Simulation summary

r2SCAN with half a core hole gives an O atom (neighbours Ga at 1.85 Å (which has 4 O), Ga at 1.86 Å (4 O), Zn at 2.00 Å (4 O); 3.36 Å from the defect) at an O vacancy (charge +2; the missing O was bonded to 2 Ga and 1 Zn; nearest metals Zn at 2.1 Å, Ga at 2.3 Å, Ga at 2.9 Å, Ga at 3.0 Å and Zn at 3.7 Å) in amorphous In-Ga-Zn-O (In:Ga:Zn = 1:2:1) (1 eV smearing, energy calibration from the experimental ZnO peak position) (remark: not checked against measurements; a learned potential made the glass) a peak absorption cross section at the oxygen K edge (1st peak out of 3) of 1.08 Mb, a σ$_{peak}$ (O K-edge, 2nd of 3 peaks) of 1.06 Mb and an oxygen K-edge X-ray absorption cross section at peak 3 of 3 of 0.44 Mb.
rev-vdW-DF2 gives CH$_2$CC(O)O adsorbed on the Ir (100) facet a shortest C–Ir bond length between adsorbate and surface of 2.05 angstrom, a shortest O–Ir bond length between adsorbate and surface of 2.10 angstrom, a longest carbon-hydrogen bond length in the adsorbate of 1.10 angstrom, a longest C-C bond length in the adsorbate of 1.50 angstrom and a longest carbon-oxygen bond length in the adsorbate of 1.40 angstrom.
r2SCAN + one-dimensional multiphonon theory with HSE06 coupling gives Mo on Ge's site in rutile GeO2 (space group P42/mnm) (net spin 1 μB at charge +1 and 2 μB at charge 0) (remark: other routes probably dominate; depends on where the coupling is taken; such values missed their lab check badly, and real capture can be far faster) a direct multiphonon hole capture cross-section at 300 K, charge state 0 of 1e-20 cm².
r2SCAN gives the nearest metal to an H on metal at an O vacancy holding one H (charge -1; with two electrons trapped on metals) in amorphous In-Ga-Zn-O (In:Ga:Zn = 2:3:1) (remark: such values missed their lab check; a learned potential made the glass; most sites may ionize in a larger cell; some sites aren't minima in HSE06; some sites include a lasting rearrangement of the glass; most sites are probably less stable than at charge +1) an average absolute value of e²qQ/h (C_Q) for ⁷¹Ga at 21 such sites occupied by gallium of 21.7 MHz, a ⁷¹Ga nuclear quadrupole coupling constant C_Q (smallest absolute value, 21 sites with Ga in that position) of 7.8 MHz, an absolute ⁷¹Ga C_Q (highest of 21 sites where that metal is Ga) of 37.6 MHz, a std. dev. (1σ) of abs(C_Q) for ⁷¹Ga over 21 sites where the atom is Ga of 8.5 MHz, an average absolute C_Q of ⁷¹Ga, 11 sites with 3 O and 1 H neighbours of 24.8 MHz and an average absolute C_Q of ⁷¹Ga, 10 sites with 4 O and 1 H neighbours of 18.2 MHz.
RPBE on r2SCAN geometries gives substitutional Cr on the Nb site (CrNb) in niobium(III) nitride (NbN) (space group P$\bar{6}$m2) (rich limits from the elemental reference phases or the onset of spontaneous vacancy formation, neglecting secondary compound phases) (remark: not checked against measurements) a solution energy of Cr under Nb-rich conditions, relative to bulk Cr of 1.81 eV and a solution energy of Cr under N-rich conditions, relative to bulk Cr of -0.10 eV.
rev-vdW-DF2 predicts that the reaction Pt(CH3)3Cp(g) → Pt(s) + 4 C2H2(g) + 3 H2(g) (remark: this method missed its lab check, putting depositions too far uphill) has a ΔE$_{el}$ for the reaction of 8.67 eV, a Gibbs free energy of reaction at 200 °C and 1 bar partial pressure of each gas of 3.79 eV, a Gibbs free energy of reaction at 300 °C and 1 bar partial pressure of each gas of 2.95 eV and a Gibbs free energy of reaction at 400 °C and 1 bar partial pressure of each gas of 2.11 eV.
r2SCAN+rVV10 predicts that the band of the C-H stretch of CH2 bonded to C and N (mixed with the symmetric C-H stretch of CH3 bonded to N; the lower in wavenumber of 2 such; 2 modes per cell) at the reacting site before the step N-Hf(NH2)(NEtMe)2* + NH3 → N-Hf(NH2)2(NEtMe)* + HNEtMe (earlier: Hf(NEtMe)4 binds at N-H and loses NEtMe as HNEtMe, then NH3 replaces the grafted group's NEtMe with NH2, releasing HNEtMe) on β-Si$_3$N$_4$(0001) with NH$_2$ and NH coverages of 6.0 and 6.0 nm⁻² (computational cell 1.5 nm² in area) has a d$_{avg}$ of the bonds involved in the stretching mode of 1.105 angstrom, a bond-projected interatomic force constant in Cartesian coordinates of 26.2 eV/Å² and a band composition (share of the assigned motion) of 58 %.
r2SCAN predicts that the recoil ejection of AlF from the surface of F/Al(111) at a coverage of 21.8 atoms/nm² (AlF with its shared ligands kicked outward normal to the surface, its Al bonded to 3 surface Al and 5 surface F atoms, its F atoms making 1 bonds to surface Al, Al 1.01 Å under the uppermost atom, 0.83 nm², 0 K) has a mean Bader charge on the bonded Al neighbors before the kick of 2.34 e and a mean Bader charge on the bonded F neighbors before the kick of -0.87 e.
r2SCAN+rVV10//rev-vdW-DF2 predicts that the bond-breaking step that turns adsorbed SiH$_2$ into adsorbed SiH plus hydrogen adatom on Co/Si-terminated CoSi$_2$(110) (remark: not checked against measurements) has a ΔE$_r$ (each adsorbed species calculated separately) of -0.53 eV.
rev-vdW-DF2 on r2SCAN+rVV10 geometries gives one Kr atom in hydrogenated amorphous silicon, with 10% H (modelled as H12Si108) (at one cell's bottleneck, in a ring of 11 Si atoms, centred 1.74 Å from the nearest atom of the undisturbed glass, closest contact Kr to H 2.46 Å) (remark: not checked against measurements; a learned potential made the glass; bonds of the glass change) a percolation barrier for permeation through the glass, measured from the free gas of 4.44 eV and a migration barrier from the lowest-energy site to the highest saddle point on the most favorable path through the glass of 4.69 eV.
r2SCAN-D4/SMD//B3LYP-D4 gives the aqueous cleavage of the Si-O bond of Si(OSiH3)2(O⁻)-OSiH3 (a cluster model of SiO2 in an alkali) by HF2⁻ (3 further explicit waters, etchant at 1 mol/L, associative path) (remark: this method missed its lab check; the change with temperature is unreliable; continuum solvation is poor at so high a charge) a log10 of the Eyring rate constant per bond (s⁻¹) at 80 °C and 1 M etchant of 5.8.
rev-vdW-DF2 with spin-orbit coupling gives ZrSSe on ZrSe$_2$ with the S plane at the interface (S-Zr-Se upward), AbC AbC stacking (stacking order: bottom → top, anions: uppercase, in-plane lattices: strained to match) (remark: not checked against measurements; rough, as the gap is nearly or fully closed) a VB edge position at Γ relative to E$_{vac}$ on the upper side of -5.550 eV, a VBM weight on layer 1 from the bottom of 99 %, a VBM weight on layer 2 from the bottom of 1 %, a CBM at M vs. vacuum (top surface) of -5.426 eV, a CBM weight on layer 1 from the bottom of 64 % and a CBM weight on layer 2 from the bottom of 36 %.
r2SCAN+rVV10//rev-vdW-DF2 gives MoO2(acac)2 adsorbed on Mo(321) precovered with 1.2 acac per nm² (1.67 nm² cell, acac: acetylacetonate) (remark: the same calculation in rev-vdW-DF2 missed its lab check on clean surfaces) an E$_{ad}$ (negative = bound) of -7.00 eV.
RPBE//rev-vdW-DF2 predicts that the reaction AlH3F* → AlH3* + F* on Al/Ru-terminated RuAl(110) (remark: this method puts whole depositions too far uphill) has a ΔE$_r$ (each adsorbed species calculated separately) of 0.57 eV.
RPBE at r2SCAN's lattice gives the N–Y complex (NO–YZr) in ordered Hf$_{0.5}$Zr$_{0.5}$O$_2$ (space group Pc) (polar ortho. phase, Hf and Zr (001) planes stacked alternately, O site of coordination number 3, net charge 0, C1 defect symmetry) a N–O bond length at the defect of 1.554 angstrom.
PBEsol predicts that the P21/c monoclinic phase of Hf$_{0.5}$Zr$_{0.5}$O$_2$ with Mg dopants on 6.25% of cation sites and Ta co-dopants on 12.5% (fully relaxed, single Hf$_{13}$Zr$_{13}$Ta$_4$Mg$_2$O$_{64}$ SQS) (remark: not checked against measurements) has a smallest of the three pseudocubic lattice parameters of 5.087 angstrom, an intermediate pseudocubic lattice parameter of 5.164 angstrom and a longest edge of the pseudocubic cell of 5.267 angstrom.
r2SCAN gives a Zn atom (bonded to 4 O; 2.52 Å from the defect) at an O vacancy holding two H (charge +2; as one H on metal and a hydroxyl; the missing O was bonded to 2 In and 2 Zn; nearest metals Zn at 1.9 Å, In at 2.2 Å, In at 2.5 Å, Zn at 2.6 Å and Ga at 3.3 Å) in amorphous In-Ga-Zn oxide (In:Ga:Zn = 1:1:2) (remark: such values missed their lab check; a learned potential made the glass) a ⁶⁷Zn quadrupolar coupling constant C_Q of 18.9 MHz and a quadrupole asymmetry parameter η of 0.76.
r2SCAN gives Na on Zn's site next to a vacancy of Zn in zinc-blende ZnS (space group F-43m) (in its lowest form at each charge) (remark: not checked against measurements) a lowest of the three principal elastic dipole components, charge -1, Fermi level pinned to the VBM (positive = lattice dilation) of -6.0 eV, an intermediate principal value of the elastic dipole tensor (positive = expansive) for charge state -1, Fermi level at the VBM of 4.4 eV and a maximum principal elastic dipole, charge -1, E$_F$ − E$_{VBM}$ = 0 (positive for expansion) of 6.2 eV.
r2SCAN molecular dynamics predicts that one impact of a neutral 25 eV Ar atom on amorphous SiO$_2$ with Si-CH$_3$ at a density of 4.1 nm⁻² (perpendicular impact 0.1 Å from the middle of the biggest gap between the top atoms, trajectory 1.83 Å from O 1.7 Å under the top and 1.53 Å from O 2.5 Å under the top, substrate T = 0 K) (remark: the total energy wasn't well conserved; one trajectory, not a mean; a learned potential made the glass) has a max. recoil KE of any O slab atom of 5.36 eV, a max. recoil KE of any Si slab atom of 1.32 eV, a max. recoil KE of any C slab atom of 0.28 eV and a max. recoil KE of any H slab atom of 0.22 eV.
r2SCAN+rVV10 predicts that the band of the bend of OH bonded to Si (mixed with the Si-O stretch of OH bonded to Si; motion of the slab's own bonds; one mode per cell) at the reacting site after the step O-H* + Hf(NMe2)4 → O-Hf(NMe2)3* + HNMe2 on Si$_{0.5}$Ge$_{0.5}$(100), with OH on each dimer's Si and H on its Ge, on alternate sides of the row (computational cell 1.2 nm² in area) (remark: one random arrangement of the alloy; the product may have lower forms) has a harmonic wavenumber of 886 cm-1.
r2SCAN predicts that a vacancy of C in 3C-SiC (space group F-43m) (net spin 1 μB at charge +1 and 0 μB at charge 0) has a mass-weighted structural difference ΔQ = (Σ m$_i$ ΔR_i²)^½ between charge states +1 and 0 of 1.87 amu^½ Å and a largest shift in atomic position between the relaxed +1 and 0 charge states of 0.15 angstrom.
rev-vdW-DF2 predicts that a MoSe$_2$-WSe$_2$-MoSe$_2$ sandwich structure with AbA-CaC-AbA stacking order (stacking order: bottom → top, anions: uppercase, in-plane lattices: strained to match) (remark: not checked against measurements; sensitive to the choice of valence shells) has an interlayer binding energy per van der Waals gap of 22.48 meV/Å^2.
r2SCAN predicts that an As dangling bond backed by one each of As, Ga and In, with a NH$_2$ group added, near the interface of Al$_2$O$_3$ on As-terminated In$_{0.5}$Ga$_{0.5}$As(001) (site in In$_{0.5}$Ga$_{0.5}$As, distance to interface 2 = 1.3 Å, lower (001) face with As termination, next to Al$_2$O$_3$) (remark: one site in one model; shallow levels aren't counted; a lower structure may be missing; the passivant also bonds to other atoms; its depth differs with its charge) has a q (E$_{VBM}$ ≤ E$_F$ ≤ E$_{CBM}$, In$_{0.5}$Ga$_{0.5}$As) of 0.00 e.
LAK on r2SCAN geometries gives an O atom (bonded to 1 In and 4 Zn; 3.10 Å from the defect) at an O vacancy (charge 0; the missing O was bonded to 2 In and 1 Zn; nearest metals In at 2.0 Å, Zn at 2.3 Å, In at 2.6 Å, Zn at 2.6 Å and In at 3.0 Å) in amorphous In-Ga-Zn-O (In:Ga:Zn = 2:1:3) (remark: such values missed their lab check; a learned potential made the glass; it may ionize in a larger cell) a ¹⁷O quadrupolar coupling constant C_Q of -1.63 MHz.
ωB97X-D3(BJ) gives gaseous SiF3(hmds) (name: (bis(trimethylsilyl)amino)trifluorosilane) a q$_{Hirshfeld}$(central Si) of 0.59 e, a Hirshfeld charge q(F) per atom of -0.19 e and a stockholder charge on the hexamethyldisilazide ligand of -0.04 e.
PBEsol predicts that the band of the umbrella of GeH3 bonded to Si (one mode per cell) at the reacting site after the step Ge2H6(g) → GeH3* + GeH3* (at the two atoms of one dimer (bare Si and bare Sn)) on otherwise H-covered Si(001)-2×1 (2.4 nm² cell) (remark: not checked against measurements; the product may have lower forms) has an infrared intensity per cell for polarization perpendicular to the surface of 110 km/mol.
r2SCAN on HSE06 geometries predicts that La on Al's site next to Zn on Al's site in alpha-Al2O3 (space group R-3c) (charge 0, spin 1/2, about C1 symmetry, nucleus: O with 2 Al at 1.87 to 1.91 Å, 1 Zn at 2.06 Å, 1 O at 2.14 Å and 1 La at 2.19 Å, 2.14 Å from the atom with the most spin) has a quadrupolar coupling constant χ of oxygen-17 of -4.98 MHz and a ∫(ρ↑ − ρ↓) dV over the atom's Voronoi cell of 0.337 electrons.
RPBE on rescaled r2SCAN geometries predicts that a freestanding (110) thin film (t = 0.78 nm) of tantalum(III) nitride (TaN) (space group Fm$\bar{3}$m) (5-layer slab at 300 K, current in the [1$\bar{1}$0] direction) (remark: not checked against measurements) has a ballistic Landauer conductance per unit width at μ − E$_F$ = -0.2 eV of 7.59 G₀/nm, a ballistic Landauer conductance per unit width at μ − E$_F$ = -0.1 eV of 7.55 G₀/nm, a ballistic Landauer conductance per unit width at μ − E$_F$ = +0.1 eV of 6.77 G₀/nm and a ballistic Landauer conductance per unit width at μ − E$_F$ = +0.2 eV of 6.86 G₀/nm.
transition-state theory on rev-vdW-DF2//r2SCAN+rVV10 gives the reaction H2(g) + C2H5* → H* + C2H6(g) (exchange with a surface group; the molecule's H atom bonds to the surface group's C atom, and the rest of the molecule stays on the surface) at a surface In atom on otherwise adsorbate-free InN(10$\bar{1}$0) surface (neighbouring N atom carrying H, lateral cell area 1.61 nm²) (remark: not checked against measurements) a log10 r (r in s⁻¹ per free site), from the gas phase at 1 Torr and 400 °C of -3.8, a log10 r (r in s⁻¹ per free site), from the gas phase at 1 Torr and 550 °C of -2.4 and a log10 r (r in s⁻¹ per free site), from the gas phase at 1 Torr and 700 °C of -1.4.
LDA gives a parallel bilayer of GaSe-type AlSe on GaSe sliding from AbbA BccB to AbbA CaaC stacking (stacking order: bottom → top, anions: uppercase, in-plane lattices: strained to match) (remark: not checked against measurements) a peak interlayer shear stress (out of AbbA CaaC stacking) of 275 MPa.
r2SCAN+rVV10//rev-vdW-DF2 predicts that TaBr$_5$* + H* → TaBr$_4$* + HBr* on Al-terminated Al$_3$Ta(110) with a H precoverage of 17.2 per nm² (slab area 1.4 × 10⁻¹⁴ cm² per cell) (remark: the same calculation in rev-vdW-DF2 missed its lab check on clean surfaces' barriers; the surface itself rearranges; the layer rearranges into a higher form than its reference, and a lower one may exist; it may split as it lands; the barrier may be too high, as the path starts above the reactants' lowest state; close to its periodic image, so may depend on the cell's size; the search may have missed a lower arrangement of the layer; may include a further rebuilding of the surface; the path's real top is probably higher; only an estimate, as no saddle converged) has an activation barrier with respect to the separately adsorbed reactants of 3.53 eV.
HSE06 + one-dimensional multiphonon theory gives substitutional N on the O site (NO) in monoclinic zirconium(IV) oxide (space group P2$_1$/c) (oxygen site having 3 zirconium neighbours, mean distance 2.09 Å, excess of spin-up over spin-down worth 0 μB at charge +3 and 1 μB at charge +2, charge +3 relaxed to a metastable form) (remark: one charge is never the lowest (negative U); a lower electronic state was found; the host also self-traps holes; the repulsion is overstated; such values missed their lab check badly, and real capture can be far faster) a direct multiphonon hole capture cross-section at 300 K, charge state +2 of 1.3e-19 cm², a direct multiphonon hole capture cross-section at 150 K, charge state +2 of 3.3e-21 cm², a direct multiphonon hole capture cross-section at 450 K, charge state +2 of 8e-19 cm², a hole trapping coefficient at 300 K via direct multiphonon emission, trap charge state +2 prior to capture of 8.3e-13 cm³/s and an E$_a$(σ$_p$) near 300 K, q = +2 before capture of 0.13 eV.